First-principles data

Calculations on tetragonal AgCuCdGeSe4 (space group I-4) with HSE06 hybrid DFT yield a hole mass (harmonic mean over directions) of 0.240 m_e.

With r2SCAN meta-GGA, we obtain for cubic AgBaIrH6 (silver barium iridium hydride) (space group F-43m) a hole mass (harmonic mean over directions) of 1.298 m_e.

With r²SCAN+D3(BJ), we obtain for monoclinic ordered Rb0.5K0.5PF4 (space group C2) (remark: doubtful) a hole mass (harmonic mean over directions) of 6.155 m_e.

Calculations on Ba2SrNiO4 (space group C2/c) with r2SCAN meta-GGA (remark: doubtful) yield a hole mass (harmonic mean over directions) of 4.396 m_e.

With r2SCAN meta-GGA, we obtain for Na2SrPbBr6 (space group R3) (remark: doubtful) a hole mass (harmonic mean over directions) of 2.414 m_e.

Calculations on AgGa3As2Te2 (space group P-4m2) with r2SCAN meta-GGA (remark: doubtful: the gap is so narrow that the bands may be inverted) yield a hole mass (harmonic mean over directions) of 0.087 m_e.

Calculations on monoclinic K2NaInBr4 (potassium sodium indium bromide) (space group P2/m) with DFT (PBEsol) (remark: doubtful) yield a hole mass (harmonic mean over directions) of 1.101 m_e.

Calculations on monoclinic GaBAl4N6 (space group Cm) with r²SCAN+D3(BJ)-ATM yield a hole mass (harmonic mean over directions) of 0.657 m_e, a highest zone-centre vibration of the computed cell of 820.6 cm⁻¹ and an energy of mixing from GaAl2N3 and BAl2N3 in the Imm2 structure of 26.03 meV/atom.